C10H18CaO5 in P-1, conduction-band electrons by r2SCAN + SOC (remark: The electrons are so heavy that they may hop rather than move in bands, which the calculation assumes) -> Seebeck coefficient (1e+18 cm⁻³ doping, 900 K) -771 uV/K, Seebeck coefficient (1e+19 cm⁻³ doping, 900 K) -573 uV/K, Seebeck coefficient (1e+20 cm⁻³ doping, 900 K) -374 uV/K, Seebeck coefficient (1e+21 cm⁻³ doping, 900 K) -171 uV/K
Ca2Sb2S5 in P21/c, holes by HSE06 + SOC -> Seebeck coefficient (1e+18 cm⁻³ doping, 900 K) 618 uV/K, Seebeck coefficient (1e+19 cm⁻³ doping, 900 K) 420 uV/K, Seebeck coefficient (1e+20 cm⁻³ doping, 900 K) 229 uV/K, Seebeck coefficient (1e+21 cm⁻³ doping, 900 K) 82 uV/K
rock-salt yttrium(III) phosphide, hole transport by HSE06 + SOC -> Seebeck coefficient (1e+18 cm⁻³ doping, 900 K) -20 uV/K, Seebeck coefficient (1e+19 cm⁻³ doping, 900 K) -19 uV/K, Seebeck coefficient (1e+20 cm⁻³ doping, 900 K) -6 uV/K, Seebeck coefficient (1e+21 cm⁻³ doping, 900 K) 52 uV/K
Zn4TeSe3 in P-43m, conduction-band electrons by r2SCAN + SOC -> Seebeck coefficient (1e+18 cm⁻³ doping, 900 K) -386 uV/K, Seebeck coefficient (1e+19 cm⁻³ doping, 900 K) -200 uV/K, Seebeck coefficient (1e+20 cm⁻³ doping, 900 K) -72 uV/K
RhAs2 (rhodium diarsenide) in P21/c, hole transport by r2SCAN + SOC (remark: The undoped crystal's own electrons and holes change the coefficient by 10 μV/K or more up to 10¹⁹ per cm³ at 600 K and up to 10²⁰ at 900 K, and the second set's often at heavier doping and lower temperature too. Those values hang on the gap, and on giving electrons and holes the same relaxation time. r2SCAN usually makes a gap too narrow. HSE06 gives these bands a gap of 0.68 eV) -> Seebeck coefficient (1e+18 cm⁻³ doping, 900 K) 81 uV/K, Seebeck coefficient (1e+19 cm⁻³ doping, 900 K) 159 uV/K, Seebeck coefficient (1e+20 cm⁻³ doping, 900 K) 284 uV/K, Seebeck coefficient (1e+21 cm⁻³ doping, 900 K) 129 uV/K
Zn5TeSe4 in R3m, hole transport by HSE06 + SOC -> Seebeck coefficient (1e+18 cm⁻³ doping, 900 K) 496 uV/K, Seebeck coefficient (1e+19 cm⁻³ doping, 900 K) 299 uV/K, Seebeck coefficient (1e+20 cm⁻³ doping, 900 K) 114 uV/K
Ca2MgAs2 in Cmc21, hole transport by HSE06 + SOC -> Seebeck coefficient (1e+18 cm⁻³ doping, 900 K) 658 uV/K, Seebeck coefficient (1e+19 cm⁻³ doping, 900 K) 460 uV/K, Seebeck coefficient (1e+20 cm⁻³ doping, 900 K) 270 uV/K, Seebeck coefficient (1e+21 cm⁻³ doping, 900 K) 120 uV/K
RbPO2F2 (rubidium difluorophosphate) in Pnma, hole transport by r2SCAN + SOC (remark: The holes are so heavy that they may hop rather than move in bands, which the calculation assumes) -> Seebeck coefficient (1e+18 cm⁻³ doping, 900 K) 829 uV/K, Seebeck coefficient (1e+19 cm⁻³ doping, 900 K) 630 uV/K, Seebeck coefficient (1e+20 cm⁻³ doping, 900 K) 432 uV/K, Seebeck coefficient (1e+21 cm⁻³ doping, 900 K) 230 uV/K
HfSe2 (hafnium(IV) selenide) in R-3m, hole transport by r2SCAN + SOC (remark: The undoped crystal's own electrons and holes change the coefficient by 10 μV/K or more up to 10¹⁸ per cm³ at 600 K and up to 10¹⁹ at 900 K, and the second set's often at heavier doping and lower temperature too. Those values hang on the gap, and on giving electrons and holes the same relaxation time. r2SCAN usually makes a gap too narrow. HSE06 gives these bands a gap of 0.83 eV) -> Seebeck coefficient (1e+18 cm⁻³ doping, 900 K) 3 uV/K, Seebeck coefficient (1e+19 cm⁻³ doping, 900 K) 261 uV/K, Seebeck coefficient (1e+20 cm⁻³ doping, 900 K) 221 uV/K, Seebeck coefficient (1e+21 cm⁻³ doping, 900 K) 89 uV/K
LuBi3O6 in R-3, conduction-band electrons by HSE06 + SOC -> Seebeck coefficient (1e+18 cm⁻³ doping, 900 K) -735 uV/K, Seebeck coefficient (1e+19 cm⁻³ doping, 900 K) -537 uV/K, Seebeck coefficient (1e+20 cm⁻³ doping, 900 K) -339 uV/K, Seebeck coefficient (1e+21 cm⁻³ doping, 900 K) -144 uV/K
Sn2(PO4)Cl (stannous chlorophosphate) in Ama2, conduction-band electrons by HSE06 + SOC -> Seebeck coefficient (1e+18 cm⁻³ doping, 900 K) -669 uV/K, Seebeck coefficient (1e+19 cm⁻³ doping, 900 K) -471 uV/K, Seebeck coefficient (1e+20 cm⁻³ doping, 900 K) -277 uV/K, Seebeck coefficient (1e+21 cm⁻³ doping, 900 K) -107 uV/K
CuSCN (cuprous thiocyanate) in P63mc, hole transport by r2SCAN + SOC -> Seebeck coefficient (1e+18 cm⁻³ doping, 900 K) 706 uV/K, Seebeck coefficient (1e+19 cm⁻³ doping, 900 K) 508 uV/K, Seebeck coefficient (1e+20 cm⁻³ doping, 900 K) 312 uV/K, Seebeck coefficient (1e+21 cm⁻³ doping, 900 K) 132 uV/K
Li2O2 (dilithium peroxide) in P-62m, conduction-band electrons by r2SCAN + SOC -> Seebeck coefficient (1e+18 cm⁻³ doping, 900 K) -821 uV/K, Seebeck coefficient (1e+19 cm⁻³ doping, 900 K) -623 uV/K, Seebeck coefficient (1e+20 cm⁻³ doping, 900 K) -425 uV/K, Seebeck coefficient (1e+21 cm⁻³ doping, 900 K) -233 uV/K
AuIn5S8 in F-43m, electrons by r2SCAN + SOC (remark: The undoped crystal's own electrons and holes change the coefficient by 10 μV/K or more up to 10¹⁸ per cm³ at 300 K, up to 10¹⁹ at 600 K and up to 10¹⁹ at 900 K, and the second set's often at heavier doping and lower temperature too. Those values hang on the gap, and on giving electrons and holes the same relaxation time. r2SCAN usually makes a gap too narrow. HSE06 gives these bands a gap of 0.56 eV) -> Seebeck coefficient (1e+18 cm⁻³ doping, 900 K) -80 uV/K, Seebeck coefficient (1e+19 cm⁻³ doping, 900 K) -83 uV/K, Seebeck coefficient (1e+20 cm⁻³ doping, 900 K) -67 uV/K
Zn2SnSiN4 in I-4, holes by HSE06 + SOC -> Seebeck coefficient (1e+18 cm⁻³ doping, 900 K) 858 uV/K, Seebeck coefficient (1e+19 cm⁻³ doping, 900 K) 659 uV/K, Seebeck coefficient (1e+20 cm⁻³ doping, 900 K) 461 uV/K, Seebeck coefficient (1e+21 cm⁻³ doping, 900 K) 266 uV/K
BeSiSb2 in I-42d, holes by HSE06 + SOC -> Seebeck coefficient (1e+18 cm⁻³ doping, 900 K) 396 uV/K, Seebeck coefficient (1e+19 cm⁻³ doping, 900 K) 361 uV/K, Seebeck coefficient (1e+20 cm⁻³ doping, 900 K) 186 uV/K
PbSe (lead monoselenide) in P63mc, conduction-band electrons by r2SCAN + SOC (remark: The undoped crystal's own electrons and holes change the coefficient by 10 μV/K or more up to 10¹⁹ per cm³ at 300 K, up to 10¹⁹ at 600 K and up to 10²⁰ at 900 K, and the second set's often at heavier doping and lower temperature too. Those values hang on the gap, and on giving electrons and holes the same relaxation time. r2SCAN usually makes a gap too narrow. HSE06 gives these bands a gap of 0.11 eV) -> Seebeck coefficient (1e+18 cm⁻³ doping, 900 K) -42 uV/K, Seebeck coefficient (1e+19 cm⁻³ doping, 900 K) -70 uV/K, Seebeck coefficient (1e+20 cm⁻³ doping, 900 K) -174 uV/K, Seebeck coefficient (1e+21 cm⁻³ doping, 900 K) -82 uV/K
Sr3MgTa2O9 (strontium magnesium tantalate) in P-3m1, hole transport by HSE06 + SOC -> Seebeck coefficient (1e+18 cm⁻³ doping, 900 K) 831 uV/K, Seebeck coefficient (1e+19 cm⁻³ doping, 900 K) 632 uV/K, Seebeck coefficient (1e+20 cm⁻³ doping, 900 K) 434 uV/K, Seebeck coefficient (1e+21 cm⁻³ doping, 900 K) 236 uV/K
Mg3HgO4 in Cmmm, hole transport by HSE06 + SOC -> Seebeck coefficient (1e+18 cm⁻³ doping, 900 K) 742 uV/K, Seebeck coefficient (1e+19 cm⁻³ doping, 900 K) 544 uV/K, Seebeck coefficient (1e+20 cm⁻³ doping, 900 K) 347 uV/K, Seebeck coefficient (1e+21 cm⁻³ doping, 900 K) 166 uV/K
SeS (selenium monosulfide) in P1, hole transport by r2SCAN + SOC -> Seebeck coefficient (1e+18 cm⁻³ doping, 900 K) 716 uV/K, Seebeck coefficient (1e+19 cm⁻³ doping, 900 K) 518 uV/K, Seebeck coefficient (1e+20 cm⁻³ doping, 900 K) 321 uV/K, Seebeck coefficient (1e+21 cm⁻³ doping, 900 K) 134 uV/K
Na2Ga2GeS6 in Fdd2, hole transport by r2SCAN + SOC -> Seebeck coefficient (1e+18 cm⁻³ doping, 900 K) 799 uV/K, Seebeck coefficient (1e+19 cm⁻³ doping, 900 K) 601 uV/K, Seebeck coefficient (1e+20 cm⁻³ doping, 900 K) 404 uV/K, Seebeck coefficient (1e+21 cm⁻³ doping, 900 K) 214 uV/K
K2CaV2O7 in P-1, hole transport by r2SCAN + SOC (remark: The holes are so heavy that they may hop rather than move in bands, which the calculation assumes) -> Seebeck coefficient (1e+18 cm⁻³ doping, 900 K) 798 uV/K, Seebeck coefficient (1e+19 cm⁻³ doping, 900 K) 600 uV/K, Seebeck coefficient (1e+20 cm⁻³ doping, 900 K) 402 uV/K, Seebeck coefficient (1e+21 cm⁻³ doping, 900 K) 202 uV/K
K2CuP in Cmcm, conduction-band electrons by HSE06 + SOC -> Seebeck coefficient (1e+18 cm⁻³ doping, 900 K) -556 uV/K, Seebeck coefficient (1e+19 cm⁻³ doping, 900 K) -360 uV/K, Seebeck coefficient (1e+20 cm⁻³ doping, 900 K) -181 uV/K, Seebeck coefficient (1e+21 cm⁻³ doping, 900 K) -85 uV/K
ilmenite-type silver bismuthate, conduction-band electrons by r2SCAN + SOC (remark: The undoped crystal's own electrons and holes change the coefficient by 10 μV/K or more up to 10²⁰ per cm³ at 300 K, up to 10²⁰ at 600 K and up to 10²⁰ at 900 K, and the second set's often at heavier doping and lower temperature too. Those values hang on the overlap, and on giving electrons and holes the same relaxation time. r2SCAN can close a real gap. HSE06 gives these bands no gap) -> Seebeck coefficient (1e+18 cm⁻³ doping, 900 K) -52 uV/K, Seebeck coefficient (1e+19 cm⁻³ doping, 900 K) -52 uV/K, Seebeck coefficient (1e+20 cm⁻³ doping, 900 K) -53 uV/K, Seebeck coefficient (1e+21 cm⁻³ doping, 900 K) -38 uV/K
Ca2In2O5 in Ima2, hole transport by r2SCAN + SOC -> Seebeck coefficient (1e+18 cm⁻³ doping, 900 K) 653 uV/K, Seebeck coefficient (1e+19 cm⁻³ doping, 900 K) 454 uV/K, Seebeck coefficient (1e+20 cm⁻³ doping, 900 K) 256 uV/K, Seebeck coefficient (1e+21 cm⁻³ doping, 900 K) 67 uV/K
Y2RhSbO7 in Imma, conduction-band electrons by r2SCAN + SOC -> Seebeck coefficient (1e+18 cm⁻³ doping, 900 K) -687 uV/K, Seebeck coefficient (1e+19 cm⁻³ doping, 900 K) -492 uV/K, Seebeck coefficient (1e+20 cm⁻³ doping, 900 K) -301 uV/K, Seebeck coefficient (1e+21 cm⁻³ doping, 900 K) -141 uV/K
CaPbO3 (calcium metaplumbate) in Pnma, conduction-band electrons by r2SCAN + SOC -> Seebeck coefficient (1e+18 cm⁻³ doping, 900 K) -543 uV/K, Seebeck coefficient (1e+19 cm⁻³ doping, 900 K) -350 uV/K, Seebeck coefficient (1e+20 cm⁻³ doping, 900 K) -168 uV/K
CdSe in R3m, electrons by HSE06 + SOC -> Seebeck coefficient (1e+18 cm⁻³ doping, 900 K) -365 uV/K, Seebeck coefficient (1e+19 cm⁻³ doping, 900 K) -182 uV/K, Seebeck coefficient (1e+20 cm⁻³ doping, 900 K) -61 uV/K
Ca3P6O6N8 in P-3, hole transport by HSE06 + SOC -> Seebeck coefficient (1e+18 cm⁻³ doping, 900 K) 710 uV/K, Seebeck coefficient (1e+19 cm⁻³ doping, 900 K) 511 uV/K, Seebeck coefficient (1e+20 cm⁻³ doping, 900 K) 313 uV/K, Seebeck coefficient (1e+21 cm⁻³ doping, 900 K) 118 uV/K
Sc2OSe2 in C2/m, hole transport by HSE06 + SOC -> Seebeck coefficient (1e+18 cm⁻³ doping, 900 K) 650 uV/K, Seebeck coefficient (1e+19 cm⁻³ doping, 900 K) 453 uV/K, Seebeck coefficient (1e+20 cm⁻³ doping, 900 K) 267 uV/K, Seebeck coefficient (1e+21 cm⁻³ doping, 900 K) 122 uV/K
Zn2HfO4 in C2/m, conduction-band electrons by r2SCAN + SOC -> Seebeck coefficient (1e+18 cm⁻³ doping, 900 K) -510 uV/K, Seebeck coefficient (1e+19 cm⁻³ doping, 900 K) -314 uV/K, Seebeck coefficient (1e+20 cm⁻³ doping, 900 K) -138 uV/K
Zr3GeO8 in I-42m, hole transport by HSE06 + SOC -> Seebeck coefficient (1e+18 cm⁻³ doping, 900 K) 850 uV/K, Seebeck coefficient (1e+19 cm⁻³ doping, 900 K) 652 uV/K, Seebeck coefficient (1e+20 cm⁻³ doping, 900 K) 454 uV/K, Seebeck coefficient (1e+21 cm⁻³ doping, 900 K) 259 uV/K